Compound & Symmetry & Case & Functional & Result & experimental value \\
\hline
ZnLaSiSb & P$\bar{4}$m2, #115 & - & r2SCAN+rVV10 & mass density 6.21 g/cm3; energy relative to the most stable decomposition products 82 meV atom⁻¹; cohesive energy per atom 4.07 eV per atom; density of states at the Fermi level 0.21 per eV per atom & - \\
Fe2ZrO4 & I-4 & - & r²SCAN & mass density 5.95 g/cm3; energy relative to the most stable decomposition products 166 meV atom⁻¹; cohesive energy per atom 6.03 eV per atom & - \\
Mg4Ni3Mn5O16 & P2/m & - & r2SCAN+U & mass density 4.58 g/cm3; energy relative to the most stable decomposition products 35 meV atom⁻¹ & - \\
HfTi8PbSi2C6 & P-3m1 & - & r²SCAN & mass density 6.42 g/cm3; energy relative to the most stable decomposition products 40 meV atom⁻¹; cohesive energy per atom 6.52 eV per atom; density of states at the Fermi level 0.38 per eV per atom & - \\
Sb$_2$O$_3$ (diantimony trioxide) & Pnma, #62 & non-spin-polarized & r2SCAN+rVV10 & mass density 5.61 g/cm3; cohesive energy per atom 4.26 eV per atom & Sb2O3 (phase not stated): density = 5.7 g/cm³ (powder, relative density of pigment), cohesive energy = 4.0547 eV per atom (0 K) \\
Fe$_{12}$CsSi$_{16}$O$_{48}$ & P2, #3 & - & r2SCAN+U+rVV10 & mass density 3.40 g/cm3; energy relative to the most stable decomposition products 31 meV atom⁻¹ & - \\
Ag$_2$S$_2$O$_5$ & Imm2, #44 & - & r2SCAN+rVV10 & mass density 4.73 g/cm3; energy relative to the most stable decomposition products 171 meV atom⁻¹; cohesive energy per atom 3.79 eV per atom & - \\
Co$_2$GeO$_5$ & C2/m, #12 & - & r2SCAN+U & mass density 5.79 g/cm3; energy relative to the most stable decomposition products 177 meV atom⁻¹ & - \\